Calculated properties

Formula  System  Functional  Shortest O–Ge bond [angstrom]  Maximum O–Ge bond length [angstrom]
fluorinated (110)-oriented rutile GeO$_{2}$ with surface F densities of 5.6 nm⁻² (terminal) and 5.6 nm⁻² (bridging)  surface O atom (bonded to 3 Ge; 3.7 Å below the surface's top heavy atom; one of 6 alike)  r2SCAN+rVV10  1.87  1.97